When AlGaSSe2 in Cm (Cm order with 57% unlike pairs) is calculated with PBEsol, the hole mass (harmonic mean over directions) is 1.076 m_e and the energy relative to the Cc order is -0.975 meV/atom.
When C8H8N2O2 in No. 15 (under an applied pressure of 4.5 GPa) is calculated with rVV10 (remark: doubtful), the hole mass (harmonic mean over directions) is 2.357 m_e.
We ran r2SCAN on Bi2CaLi4 in No. 166 and found that its hole mass (harmonic mean over directions) is 0.218 m_e.
We ran BEEF-vdW on Ba3GeS4 in P4/mmm (on the lattice of Ba3SnS4) and found that its hole mass (harmonic mean over directions) is 0.460 m_e.
When TiSHCl in R3m (-0.8% biaxial strain in the (0001) plane) is calculated with LDA, the hole mass (harmonic mean over directions) is 1.140 m_e, the energy relative to the unstrained cell is 1.559 meV/atom and the mean in-plane stress, positive in tension is -2.159 GPa.
When MgSr2BaP2O in No. 107 is calculated with TASK, the hole mass (harmonic mean over directions) is 0.609 m_e.
We ran r2SCAN+rVV10 on Y3SbO6 in R-3 (remark: doubtful) and found that its hole mass (harmonic mean over directions) is 2.128 m_e.
We ran OFR2 on HfAg2SSe2 in No. 12 and found that its hole mass (harmonic mean over directions) is 0.790 m_e.
We ran vdW-DF-C09 on Ag2PbGeO4 in No. 23 (under an applied pressure of 16 GPa) and found that its hole mass (harmonic mean over directions) is 0.763 m_e.
When MgPb3S4 in R-3m is calculated with PBEsol (remark: doubtful: the gap is so narrow that the bands may be inverted), the hole mass (harmonic mean over directions) is 0.178 m_e.
When Mg8SSe7 in P3m1 is calculated with LDA, the hole mass (harmonic mean over directions) is 0.654 m_e.
We ran PBEsol on Lu4Sr3O9 in No. 146 and found that its hole mass (harmonic mean over directions) is 1.205 m_e.
We ran r2SCAN on delafossite silver gallium oxide in No. 166 (ε_[0001] = +0.8%, uniaxial) (remark: doubtful) and found that its hole mass (harmonic mean over directions) is 0.715 m_e.
When Mo4ZrHfO16 in No. 5 (+1% (001) biaxial strain, out-of-plane dimension fixed) is calculated with r2SCAN (remark: doubtful), the hole mass (harmonic mean over directions) is 2.094 m_e.
We ran BEEF-vdW on HgNa2SiS3Se in No. 8 (remark: doubtful) and found that its hole mass (harmonic mean over directions) is 1.369 m_e.
We ran vdW-DF3-opt2 on Ba2BiH in P4/nmm and found that its hole mass (harmonic mean over directions) is 0.260 m_e, its shear modulus (Hill average) is 20.61 GPa, its Young's modulus (Hill average) is 50.57 GPa, its elastic constant C11 is 58.76 GPa and its elastic constant C12 is 18.27 GPa.
When ZnSiSbP in I212121 is calculated with vdW-DF3-opt2, the hole mass (harmonic mean over directions) is 0.151 m_e.
We ran PBEsol on lead zinc tungstate in No. 225 (remark: doubtful) and found that its hole mass (harmonic mean over directions) is 0.734 m_e.
We ran TPSS on CsGeSb in No. 186 and found that its hole mass (harmonic mean over directions) is 0.210 m_e.
When ordered Si0.5Ge0.5 in No. 156 is calculated with rVV10, the hole mass (harmonic mean over directions) is 0.157 m_e.
When ordered ZnSe0.5Te0.5 in No. 8 (in the unit cell of Mn2SeTe) is calculated with PBEsol, the hole mass (harmonic mean over directions) is 0.209 m_e.
When MgHCl in P63/mmc (+2.25% biaxial strain in the (11-20) plane) is calculated with LDA, the hole mass (harmonic mean over directions) is 0.725 m_e.
When C26H18N4Ni in No. 36 is calculated with r2SCAN (remark: doubtful), the hole mass (harmonic mean over directions) is 4.318 m_e.
When SnSb4Te7 in P-3m1 is calculated with vdW-DF2 (remark: doubtful: the gap is so narrow that the bands may be inverted), the hole mass (harmonic mean over directions) is 0.148 m_e.